DFT results

InN (P63mc) with O on 1.39% of the N sites (4.5×10²⁰ cm⁻³) (periodic array of neutral dopants, at the undoped r2SCAN lattice, no spin-orbit coupling) was studied in r²SCAN (remark: not checked against measurements), where its rigid-band Fermi level above the CBM of the pristine host at the same electron density equals 1.253 eV and its rigid-band density of states at the Fermi level of the undoped host at the same electron concentration equals 1.1e+21 per eV per cm³.
InGaZnO4:La (R3m, 11.1% substitution on the Zn site, [La] = 1.4×10²¹ cm⁻³) (Ga and Zn on separate crystal planes, periodically arranged neutral dopants, cell fixed to the undoped r2SCAN one, spin-orbit interaction omitted) was studied in r²SCAN (remark: not checked against measurements), where its EF − EC equals 1.297 eV.